Simulation summary

gaseous In(CF3)2, name: bis(trifluoromethyl)indium
functional: binary-encounter-Bethe (BEB) theory on G0W0 levels//ωB97X-D3(BJ)
remark: this method missed its lab check
peak total electron-impact ionisation cross-section: 14.3 Å²

gaseous GeMe3, name: trimethylgermanium
functional: binary-encounter-Bethe (BEB) theory on G0W0 levels//ωB97X-D3(BJ)
remark: this method missed its lab check
peak total electron-impact ionisation cross-section: 13.9 Å²

gaseous Si(tBu)Cl2, name: (tert-butyl)dichlorosilicon
functional: binary-encounter-Bethe (BEB) theory on G0W0 levels//ωB97X-D3(BJ)
remark: this method missed its lab check
peak total electron-impact ionisation cross-section: 21.7 Å²

gaseous GaMe2F, name: fluorodimethylgallium
functional: binary-encounter-Bethe (BEB) theory on Hartree-Fock orbitals with an ωB97M-V threshold
remark: this method missed its lab check
peak total electron-impact ionisation cross-section: 9.30 Å²

gaseous SnCl3(NMe2), name: trichloro(dimethylamido)tin
functional: binary-encounter-Bethe (BEB) theory on Hartree-Fock orbitals with an ωB97M-V threshold
remark: this method missed its lab check
peak total electron-impact ionisation cross-section: 19.4 Å²

gaseous TaF5(C2H4), name: (ethylene)pentafluorotantalum
functional: binary-encounter-Bethe (BEB) theory on G0W0 levels//ωB97X-D3(BJ)
remark: not checked against measurements
peak total electron-impact ionisation cross-section: 14.5 Å²
electron energy at the peak of the ionisation cross section: 102 eV

gaseous Cu(NH2)(acac), name: (acetylacetonato)(amido)copper
functional: binary-encounter-Bethe (BEB) theory on G0W0 levels//ωB97X-D3(BJ)
remark: not checked against measurements
peak total electron-impact ionisation cross-section: 21.6 Å²
electron energy at the peak of the ionisation cross section: 89 eV

gaseous GaMe3(OH2), name: aquatrimethylgallium
functional: binary-encounter-Bethe (BEB) theory on G0W0 levels//ωB97X-D3(BJ)
remark: this method missed its lab check
peak total electron-impact ionisation cross-section: 16.0 Å²

gaseous Y(NMe2)2(OH), name: bis(dimethylamido)(hydroxo)yttrium
functional: binary-encounter-Bethe (BEB) theory on G0W0 levels//ωB97X-D3(BJ)
remark: not checked against measurements
peak total electron-impact ionisation cross-section: 25.2 Å²
electron energy at the peak of the ionisation cross section: 74 eV

gaseous Hf(NMe2)3(O2CH), name: tris(dimethylamido)(formato)hafnium
functional: binary-encounter-Bethe (BEB) theory on G0W0 levels//ωB97X-D3(BJ)
remark: not checked against measurements
peak total electron-impact ionisation cross-section: 36.2 Å²
electron energy at the peak of the ionisation cross section: 76 eV

gaseous MoCp(allyl)(CO), name: (allyl)(carbonyl)(cyclopentadienyl)molybdenum
functional: binary-encounter-Bethe (BEB) theory on G0W0 levels//ωB97X-D3(BJ)
remark: not checked against measurements; a ground state's spin is unsure
peak total electron-impact ionisation cross-section: 30.7 Å²
electron energy at the peak of the ionisation cross section: 71 eV

gaseous As(NMe2), name: (dimethylamido)arsenic
functional: binary-encounter-Bethe (BEB) theory on G0W0 levels//ωB97X-D3(BJ)
remark: this method missed its lab check; a ground state's spin is unsure
peak total electron-impact ionisation cross-section: 12.9 Å²

gaseous In(OMe)3, name: trimethoxoindium
functional: binary-encounter-Bethe (BEB) theory on G0W0 levels//ωB97X-D3(BJ)
remark: this method missed its lab check
peak total electron-impact ionisation cross-section: 18.9 Å²

gaseous WF, name: tungsten monofluoride
functional: binary-encounter-Bethe (BEB) theory on G0W0 levels//ωB97X-D3(BJ)
remark: not checked against measurements
peak total electron-impact ionisation cross-section: 7.77 Å²
electron energy at the peak of the ionisation cross section: 70 eV

gaseous SrS, name: strontium monosulfide
functional: binary-encounter-Bethe (BEB) theory on Hartree-Fock orbitals with an ωB97M-V threshold
remark: this method missed its lab check
peak total electron-impact ionisation cross-section: 14.4 Å²

gaseous BCl2(OH2), name: aquadichloroboron
functional: binary-encounter-Bethe (BEB) theory on G0W0 levels//ωB97X-D3(BJ)
remark: this method missed its lab check
peak total electron-impact ionisation cross-section: 11.7 Å²

gaseous Ag(O2CH), name: (formato)silver
functional: binary-encounter-Bethe (BEB) theory on G0W0 levels//ωB97X-D3(BJ)
remark: not checked against measurements
peak total electron-impact ionisation cross-section: 11.3 Å²
electron energy at the peak of the ionisation cross section: 90 eV

gaseous Mn(MeCp)(CO), name: carbonyl(methylcyclopentadienyl)manganese
functional: binary-encounter-Bethe (BEB) theory on G0W0 levels//ωB97X-D3(BJ)
remark: not checked against measurements
peak total electron-impact ionisation cross-section: 22.0 Å²
electron energy at the peak of the ionisation cross section: 78 eV

gaseous Al(OH2), name: aquaaluminium
functional: binary-encounter-Bethe (BEB) theory on G0W0 levels//ωB97X-D3(BJ)
remark: this method missed its lab check; a structure keeps a stray imaginary mode
peak total electron-impact ionisation cross-section: 8.17 Å²

gaseous AlMe2Et, name: ethyldimethylaluminium
functional: binary-encounter-Bethe (BEB) theory on G0W0 levels//ωB97X-D3(BJ)
remark: this method missed its lab check
peak total electron-impact ionisation cross-section: 16.3 Å²

gaseous InMe2Ph, name: dimethyl(phenyl)indium
functional: binary-encounter-Bethe (BEB) theory on G0W0 levels//ωB97X-D3(BJ)
remark: this method missed its lab check
peak total electron-impact ionisation cross-section: 25.7 Å²

gaseous MoOCl(OH), name: chloro(hydroxo)oxomolybdenum
functional: binary-encounter-Bethe (BEB) theory on G0W0 levels//ωB97X-D3(BJ)
remark: not checked against measurements
peak total electron-impact ionisation cross-section: 11.8 Å²
electron energy at the peak of the ionisation cross section: 80 eV

gaseous VBr2, name: vanadium dibromide
functional: binary-encounter-Bethe (BEB) theory on G0W0 levels//ωB97X-D3(BJ)
remark: not checked against measurements
peak total electron-impact ionisation cross-section: 12.2 Å²
electron energy at the peak of the ionisation cross section: 65 eV

gaseous AsMe2(NCO), name: (isocyanato)dimethylarsine
functional: binary-encounter-Bethe (BEB) theory on G0W0 levels//ωB97X-D3(BJ)
remark: this method missed its lab check
peak total electron-impact ionisation cross-section: 14.8 Å²

gaseous GaBr3, name: gallium tribromide
functional: binary-encounter-Bethe (BEB) theory on G0W0 levels//ωB97X-D3(BJ)
remark: this method missed its lab check
peak total electron-impact ionisation cross-section: 14.9 Å²

gaseous PdMe2, name: dimethylpalladium
functional: binary-encounter-Bethe (BEB) theory on G0W0 levels//ωB97X-D3(BJ)
remark: not checked against measurements
peak total electron-impact ionisation cross-section: 14.2 Å²
electron energy at the peak of the ionisation cross section: 73 eV

gaseous Ga(NMe3), name: (trimethylamine)gallium
functional: binary-encounter-Bethe (BEB) theory on G0W0 levels//ωB97X-D3(BJ)
remark: this method missed its lab check
peak total electron-impact ionisation cross-section: 16.1 Å²

gaseous Si(OH)2(OMe), name: dihydroxo(methoxo)silicon
functional: binary-encounter-Bethe (BEB) theory on G0W0 levels//ωB97X-D3(BJ)
remark: this method missed its lab check
peak total electron-impact ionisation cross-section: 11.6 Å²

gaseous SeCl(NHtBu), name: (tert-butylamido)chloroselenium
functional: binary-encounter-Bethe (BEB) theory on Hartree-Fock orbitals with an ωB97M-V threshold
remark: this method missed its lab check
peak total electron-impact ionisation cross-section: 19.5 Å²

gaseous WH2, name: tungsten dihydride
functional: binary-encounter-Bethe (BEB) theory on G0W0 levels//ωB97X-D3(BJ)
remark: not checked against measurements
peak total electron-impact ionisation cross-section: 8.04 Å²
electron energy at the peak of the ionisation cross section: 57 eV

gaseous ZnMe(NSi2H6), name: (disilylamido)(methyl)zinc
functional: binary-encounter-Bethe (BEB) theory on G0W0 levels//ωB97X-D3(BJ)
remark: this method missed its lab check
peak total electron-impact ionisation cross-section: 16.3 Å²

gaseous AsH(NHMe)2, name: bis(methylamino)arsine
functional: binary-encounter-Bethe (BEB) theory on Hartree-Fock orbitals with an ωB97M-V threshold
remark: this method missed its lab check
peak total electron-impact ionisation cross-section: 14.4 Å²